Simulation summary

rev-vdW-DF2 run on solid Lu(C10H10F7O2)3(phen) (C10H10F7O2 has SMILES CC(C)(C)C(=O)C=C([O-])C(F)(F)C(F)(F)C(F)(F)F), molecular crystal, space group P21/c, Z = 4 in the primitive cell, hypothetical structure based on the Dy analogue finished: average Lu-O bond distance = 2.261 angstrom, average Lu-N bond distance = 2.513 angstrom, minimum intermolecular C–H distance = 2.76 angstrom, minimum intermolecular F–H distance = 2.48 angstrom, nearest C–C distance between neighbouring molecules = 3.41 angstrom